Calculated properties

With HSE06 on r2SCAN geometries, we obtain for an In atom (neighbours O at 2.04, 2.12, 2.22, 2.28 and 2.48 Å; nearest metal Ga at 2.99 Å; 2.04 Å from the defect) with the most spin in its sphere at an O vacancy (charge +1; the missing O was bonded to 2 In and 2 Zn; nearest metals Zn at 1.8 Å, In at 2.0 Å, Zn at 2.1 Å, In at 2.4 Å and Ga at 3.4 Å) in a-InGaZnO4 model prepared by cooling at 270 K/ps (remark: a learned potential made the glass; it may ionize in a larger cell; this form is never the stable one in HSE06) a net s spin on the atom (in its PAW sphere) of 0.090 electrons, a net p spin on the atom (in its PAW sphere) of 0.047 electrons and a net d spin on the atom (in its PAW sphere) of 0.007 electrons.